DFT results

| compound | space group | case | theory | remark | highest-frequency Γ mode without LO–TO splitting [1/cm] |
|---|---|---|---|---|---|
| B2 AuMg | Pm-3m | +0.75% biaxial strain in the (001) plane | MACE-MPA-0 (machine-learned potential) | without LO-TO splitting | 183 |